Computed values

B3PW91 gives a substitutional arsenic impurity at the selenium site in hexagonal CuKSe (P63/mmc) (1 out of 8) (remark: doubtful: a missing or small moment may come from starting with too little spin, or none) a total spin moment m_s of the cell of 0.000 Bohr magnetons and a largest atomic spin magnetic moment of 0.000 Bohr magnetons.
DFT-LDA predicts that a substitutional tellurium impurity at the bismuth site in hexagonal potassium bismuthide (P63/mmc) (1 out of 6) (remark: doubtful) has a total spin moment m_s of the cell of 0.002 Bohr magnetons and a largest atomic spin magnetic moment of 0.000 Bohr magnetons.
PBEsol+SOC predicts that a substitutional barium impurity at the cesium site (site 1 of 2) in tetragonal ReCs3O4 (I-42m) (1 out of 12) has a total spin moment m_s of the cell of 0.945 Bohr magnetons, a largest atomic spin magnetic moment of 0.306 Bohr magnetons and a maximum absolute site-resolved orbital moment m_orb of 0.062 Bohr magnetons.
r2SCAN+rVV10 predicts that a neutral lithium-on-calcium antisite in rhombohedral CaLiCl3 (R3c) (supercell of 40 atoms) (remark: doubtful: the moment doesn't fit the electron count, so bands are partly filled on this k-mesh) has a total spin moment m_s of the cell of 0.828 Bohr magnetons and a largest atomic spin magnetic moment of 0.091 Bohr magnetons.
HSE06 hybrid DFT gives a substitutional germanium impurity at the tellurium site in wurtzite magnesium telluride (1 out of 18) a total spin moment m_s of the cell of 2 Bohr magnetons and a largest atomic spin magnetic moment of 0.733 Bohr magnetons.
BEEF-vdW gives a substitutional tungsten impurity at the iron site in tetragonal AlFe2Mn (I4/mmm) (1 out of 16) (remark: doubtful: the moment doesn't fit the electron count, so bands are partly filled on this k-mesh) a total spin moment m_s of the cell of 1.099 Bohr magnetons and a largest atomic spin magnetic moment of 2.257 Bohr magnetons.
OFR2 gives a neutral zirconium-on-yttrium antisite (site 2 of 2) in rhombohedral ZrMnY2S6 (R3) (supercell of 30 atoms) a total spin moment m_s of the cell of 13.98 Bohr magnetons and a largest atomic spin magnetic moment of 4.339 Bohr magnetons.
GGA-PBEsol gives Sn substituting for Ta in NiTa2O6 (P42/mnm) (1 in 8) (remark: doubtful: the moment doesn't fit the electron count, so bands are partly filled on this k-mesh) a total spin moment m_s of the cell of 7.22 Bohr magnetons and a largest atomic spin magnetic moment of 1.565 Bohr magnetons.